When HgTeO3 [#2] is calculated with r²SCAN (remark: the crystal is unstable), the energy cost of O2 loss is 1.48 eV per molecule.
We ran r²SCAN on trirutile Ta2NiO6 (species: O2) and found that its energy cost of O2 loss is 5.24 eV per molecule and its relative mass loss Δm/m_0 for the first O2 release step is 3.1 %.
When Ta2UO7 [#74] is calculated with r²SCAN+U (remark: the crystal is unstable), the energy cost of O2 loss is 5.74 eV per molecule.
We ran r²SCAN on Sr2CaIrO6 [P21/c] and found that its energy cost of O2 loss is 3.20 eV per molecule and its relative mass loss Δm/m_0 for the first O2 release step is 5.3 %.
We ran r²SCAN on Cd2TeO5 [#15] (remark: the crystal is unstable) and found that its energy cost of O2 loss is 1.25 eV per molecule.
When orthorhombic RuSrO3 (species: O2) is calculated with r²SCAN, the energy cost of O2 loss is 3.97 eV per molecule and the relative mass loss Δm/m_0 for the first O2 release step is 3.4 %.
We ran r²SCAN+U on Ti2PbO5 [#59] (remark: the crystal is unstable) and found that its energy cost of O2 loss is 3.88 eV per molecule.
When Ni3Ga2TiO8 [R-3m] is calculated with r²SCAN (remark: the crystal is unstable), the energy cost of O2 loss is 4.51 eV per molecule.
When pre-perovskite PbTiO3 [I4/m] is calculated with r²SCAN+U (remark: the crystal is unstable), the energy cost of O2 loss is 5.53 eV per molecule.